{"compound": "NaRbSeO3", "space_group": "P-3m1", "method": "r²SCAN shifted to the HSE06 gap", "refractive index at long wavelengths": 1.69, "electronic permittivity": 2.86, "refractive index at 589 nm": 1.72, "birefringence at long wavelengths": 0.116, "birefringence at 589 nm": 0.126, "Abbe number": 42}
{"compound": "K2Pu2O7", "space_group": "C2/c", "method": "r²SCAN shifted to the HSE06 gap", "refractive index at long wavelengths": 2.21, "electronic permittivity": 4.87, "refractive index at 589 nm": 2.92, "birefringence at long wavelengths": 0.198, "birefringence at 589 nm": 0.631, "onset of direct absorption at 1 per μm [eV]": 2.10}
{"compound": "platinum disulphide", "space_group": "R-3m", "method": "r²SCAN+rVV10 shifted to the HSE06 gap", "refractive index at long wavelengths": 3.34, "electronic permittivity": 11.2, "refractive index at 589 nm": 4.21, "birefringence at long wavelengths": 0.600, "birefringence at 589 nm": 0.492, "onset of direct absorption at 1 per μm [eV]": 2.02}
{"compound": "TlScSnS3", "space_group": "Cmcm", "method": "r²SCAN+rVV10 shifted to the HSE06 gap", "refractive index at long wavelengths": 2.97, "electronic permittivity": 8.82, "refractive index at 589 nm": 3.21, "birefringence at long wavelengths": 0.139, "birefringence at 589 nm": 0.019, "onset of direct absorption at 1 per μm [eV]": 1.66}
{"compound": "RbSiS3", "space_group": "P-1", "method": "r²SCAN+rVV10 shifted to the HSE06 gap", "refractive index at long wavelengths": 2.17, "electronic permittivity": 4.70, "refractive index at 589 nm": 2.26, "birefringence at long wavelengths": 0.378, "birefringence at 589 nm": 0.461, "Abbe number": 17}
{"compound": "SrCa2P2O8", "space_group": "R-3m", "method": "r²SCAN shifted to the HSE06 gap", "refractive index at long wavelengths": 1.71, "electronic permittivity": 2.92, "refractive index at 589 nm": 1.72, "birefringence at long wavelengths": 0.010, "birefringence at 589 nm": 0.010, "Abbe number": 74}
{"compound": "alpha-hexaboron monoxide", "method": "r²SCAN shifted to the HSE06 gap", "refractive index at long wavelengths": 2.37, "electronic permittivity": 5.62, "refractive index at 589 nm": 2.43, "birefringence at long wavelengths": 0.099, "birefringence at 589 nm": 0.119, "Abbe number": 32}
{"compound": "C7H6ClNO2", "space_group": "P-1", "method": "r²SCAN+rVV10 shifted to the HSE06 gap", "refractive index at long wavelengths": 1.78, "electronic permittivity": 3.16, "refractive index at 589 nm": 1.82, "birefringence at long wavelengths": 0.471, "birefringence at 589 nm": 0.534, "Abbe number": 23}
{"compound": "CuCrP2Se6", "space_group": "C2", "method": "r²SCAN+rVV10 shifted to the HSE06 gap", "refractive index at long wavelengths": 3.18, "electronic permittivity": 10.1, "refractive index at 589 nm": 2.21, "birefringence at long wavelengths": 0.821, "birefringence at 589 nm": 0.424, "onset of direct absorption at 1 per μm [eV]": 1.59}
{"compound": "MgXe2F16As2", "space_group": "Pbam", "method": "r²SCAN+rVV10 shifted to the HSE06 gap", "refractive index at long wavelengths": 1.49, "electronic permittivity": 2.23, "refractive index at 589 nm": 1.51, "birefringence at long wavelengths": 0.166, "birefringence at 589 nm": 0.179, "Abbe number": 51}
{"compound": "Tl4RbCl5", "space_group": "Immm", "method": "r²SCAN+rVV10 shifted to the HSE06 gap", "refractive index at long wavelengths": 1.98, "electronic permittivity": 3.91, "refractive index at 589 nm": 2.05, "birefringence at long wavelengths": 0.013, "birefringence at 589 nm": 0.018, "Abbe number": 17}
{"compound": "FeAlO5P", "space_group": "P21/c", "method": "r²SCAN+U shifted to the HSE06 gap", "refractive index at long wavelengths": 1.61, "electronic permittivity": 2.60, "refractive index at 589 nm": 1.63, "birefringence at long wavelengths": 0.024, "birefringence at 589 nm": 0.026, "Abbe number": 59}
{"compound": "Nd2Fe2O3Se2", "space_group": "I4/mmm", "method": "r²SCAN shifted to the HSE06 gap", "refractive index at long wavelengths": 2.34, "electronic permittivity": 5.46, "refractive index at 589 nm": 2.43, "birefringence at long wavelengths": 0.159, "birefringence at 589 nm": 0.204, "Abbe number": 18}
{"compound": "MgCa2Cs3Cl9", "space_group": "P-3m1", "method": "r²SCAN+rVV10 shifted to the HSE06 gap", "refractive index at long wavelengths": 1.69, "electronic permittivity": 2.84, "refractive index at 589 nm": 1.71, "birefringence at long wavelengths": 0.000, "birefringence at 589 nm": 0.000, "Abbe number": 48}
{"compound": "C17H18Br2N2O", "space_group": "C2/c", "method": "r²SCAN+rVV10 shifted to the HSE06 gap", "refractive index at long wavelengths": 1.89, "electronic permittivity": 3.58, "refractive index at 589 nm": 2.02, "birefringence at long wavelengths": 0.527, "birefringence at 589 nm": 0.740, "Abbe number": 6.2}
{"compound": "LuKGeSe3", "space_group": "P21/m", "method": "r²SCAN+rVV10 shifted to the HSE06 gap", "refractive index at long wavelengths": 2.67, "electronic permittivity": 7.14, "refractive index at 589 nm": 3.36, "birefringence at long wavelengths": 0.544, "birefringence at 589 nm": 1.895, "onset of direct absorption at 1 per μm [eV]": 1.67}
{"compound": "HfNa2Si2O7", "space_group": "P-1", "method": "r²SCAN shifted to the HSE06 gap", "refractive index at long wavelengths": 1.66, "electronic permittivity": 2.75, "refractive index at 589 nm": 1.68, "birefringence at long wavelengths": 0.030, "birefringence at 589 nm": 0.032, "Abbe number": 59}
{"compound": "CuLaCaSeS2", "space_group": "Cmcm", "method": "r²SCAN shifted to the HSE06 gap", "refractive index at long wavelengths": 2.47, "electronic permittivity": 6.11, "refractive index at 589 nm": 2.66, "birefringence at long wavelengths": 0.084, "birefringence at 589 nm": 0.074, "onset of direct absorption at 1 per μm [eV]": 2.63}
{"compound": "PrH2Br", "space_group": "R-3m", "method": "r²SCAN+rVV10 shifted to the HSE06 gap", "refractive index at long wavelengths": 2.24, "electronic permittivity": 5.02, "refractive index at 589 nm": 2.40, "birefringence at long wavelengths": 0.162, "birefringence at 589 nm": 0.263, "onset of direct absorption at 1 per μm [eV]": 2.74}
{"compound": "RhCs2Br4F2", "space_group": "I4/mmm", "method": "r²SCAN+rVV10 shifted to the HSE06 gap", "refractive index at long wavelengths": 1.96, "electronic permittivity": 3.84, "refractive index at 589 nm": 2.10, "birefringence at long wavelengths": 0.331, "birefringence at 589 nm": 0.550, "onset of direct absorption at 1 per μm [eV]": 1.38}
{"compound": "strontium silicofluoride", "space_group": "R-3m", "method": "r²SCAN shifted to the HSE06 gap", "refractive index at long wavelengths": 1.44, "electronic permittivity": 2.08, "refractive index at 589 nm": 1.45, "birefringence at long wavelengths": 0.017, "birefringence at 589 nm": 0.017, "Abbe number": 140}
{"compound": "Hg2SIBr", "space_group": "C2/m", "method": "r²SCAN+rVV10 shifted to the HSE06 gap", "refractive index at long wavelengths": 2.39, "electronic permittivity": 5.70, "refractive index at 589 nm": 2.63, "birefringence at long wavelengths": 0.268, "birefringence at 589 nm": 0.306, "onset of direct absorption at 1 per μm [eV]": 2.27}
{"compound": "PuLaN3", "space_group": "P-1", "method": "r²SCAN shifted to the HSE06 gap", "refractive index at long wavelengths": 3.06, "electronic permittivity": 9.35, "refractive index at 589 nm": 3.70, "birefringence at long wavelengths": 0.456, "birefringence at 589 nm": 1.154, "onset of direct absorption at 1 per μm [eV]": 1.73}
{"compound": "Ag2PoI4", "space_group": "I4/m", "method": "r²SCAN+rVV10 shifted to the HSE06 gap", "refractive index at long wavelengths": 2.55, "electronic permittivity": 6.50, "refractive index at 589 nm": 2.84, "birefringence at long wavelengths": 0.531, "birefringence at 589 nm": 0.772, "onset of direct absorption at 1 per μm [eV]": 2.53}
{"compound": "VAl4O7", "space_group": "Cmcm", "method": "r²SCAN+U shifted to the HSE06 gap", "refractive index at long wavelengths": 1.68, "electronic permittivity": 2.81, "refractive index at 589 nm": 1.70, "birefringence at long wavelengths": 0.014, "birefringence at 589 nm": 0.018, "onset of direct absorption at 1 per μm [eV]": 3.38}
{"compound": "CaMoN3", "space_group": "C2/m", "method": "r²SCAN shifted to the HSE06 gap", "refractive index at long wavelengths": 2.91, "electronic permittivity": 8.47, "refractive index at 589 nm": 2.82, "birefringence at long wavelengths": 0.772, "birefringence at 589 nm": 0.664, "onset of direct absorption at 1 per μm [eV]": 1.76}
{"compound": "YLa5N6", "space_group": "C2/m", "method": "r²SCAN shifted to the HSE06 gap", "refractive index at long wavelengths": 3.14, "electronic permittivity": 9.85, "refractive index at 589 nm": 2.71, "birefringence at long wavelengths": 0.043, "birefringence at 589 nm": 0.056, "onset of direct absorption at 1 per μm [eV]": 0.90}
{"compound": "Sn2SrSe3", "space_group": "Pmc21", "method": "r²SCAN+rVV10 shifted to the HSE06 gap", "refractive index at long wavelengths": 3.42, "electronic permittivity": 11.7, "refractive index at 589 nm": 4.25, "birefringence at long wavelengths": 0.213, "birefringence at 589 nm": 0.593, "onset of direct absorption at 1 per μm [eV]": 1.19}
{"compound": "C17H13NO", "space_group": "P-1", "method": "r²SCAN+rVV10 shifted to the HSE06 gap", "refractive index at long wavelengths": 1.93, "electronic permittivity": 3.72, "refractive index at 589 nm": 2.05, "birefringence at long wavelengths": 0.585, "birefringence at 589 nm": 0.728, "Abbe number": 8.7}
{"compound": "SnZn2GeN4", "space_group": "I-4", "method": "r²SCAN shifted to the HSE06 gap", "refractive index at long wavelengths": 2.39, "electronic permittivity": 5.71, "refractive index at 589 nm": 2.69, "birefringence at long wavelengths": 0.005, "birefringence at 589 nm": 0.011, "onset of direct absorption at 1 per μm [eV]": 2.04}
{"compound": "PaSr2Na3Se6", "space_group": "C2/m", "method": "r²SCAN+rVV10 shifted to the HSE06 gap", "refractive index at long wavelengths": 2.24, "electronic permittivity": 5.02, "refractive index at 589 nm": 2.38, "birefringence at long wavelengths": 0.051, "birefringence at 589 nm": 0.060, "Abbe number": 10}
{"compound": "BiYSiO5", "space_group": "Pbca", "method": "r²SCAN shifted to the HSE06 gap + SOC", "refractive index at long wavelengths": 1.99, "electronic permittivity": 3.97, "refractive index at 589 nm": 2.04, "birefringence at long wavelengths": 0.014, "birefringence at 589 nm": 0.017, "Abbe number": 30}